Calculated properties

PBEsol run on Ca12N4AsP3 in Pm finished: mean nearest-neighbour (NN) distance of arsenic for a coordination number of 12 = 3.339 Å, mean nearest-neighbour (NN) distance of phosphorus for a coordination number of 12 = 3.319 Å